Simulation summary

Formula & Symmetry & Functional & Enthalpy of formation [eV per atom] \\
\hline
tetragonal BaLaCuRuO₆ & I-4, tetragonal & r²SCAN+U & -2.25 \\
CsAgFeF6 & Pnma & r²SCAN+U & -2.35 \\
Zr8Pt3Ag & P4/mmm & DFT (r2SCAN) & -0.60 \\
orthorhombic Fe₇Pd₆ & Pbam, orthorhombic & DFT (r2SCAN) & -0.05 \\
tetragonal Au₂ZrSn & P4/mmm, tetragonal & DFT (r2SCAN) & -0.41 \\
orthorhombic CaMgAuIn & Amm2, orthorhombic & DFT (r2SCAN) & -0.62 \\
orthorhombic Ba₃Ag₃Zn₈ & Immm, orthorhombic & DFT (r2SCAN) & -0.17 \\
La2BeSb4 & P-4m2 & r²SCAN+rVV10 & -0.90 \\
monoclinic Ni₂GaP & P2₁/c, monoclinic & DFT (r2SCAN) & -0.48 \\
monoclinic RuRh₂Pt₆ & C2/m, monoclinic & DFT (r2SCAN) & -0.01 \\
hexagonal Mg₃Rh₂PtIn₃ & P-62m, hexagonal & DFT (r2SCAN) & -0.52 \\
monoclinic C₁₁H₁₂N₄O & C2/c, monoclinic & r²SCAN+rVV10 & -0.14 \\